First-principles data

Formula; Space group; Case; Theory; Remark; Orientationally averaged effective hole mass (harmonic average) [mₑ]; lab value
SrLa2SnO6; R3; -1% biaxial strain in the (0001) plane; r2SCAN; doubtful; 1.751; -
InTe; #12; -; rev-vdW-DF2; -; 0.190; InTe (tetragonal, I4/mcm): hole mass 0.26 m_e
MgSiO3 post-perovskite; #63; -1.2% [100] uniaxial strain; r2SCAN; doubtful; 1.204; -
C2H8IN; #12; pressure: 1.5 GPa; r2SCAN+D3(BJ); doubtful; 1.587; -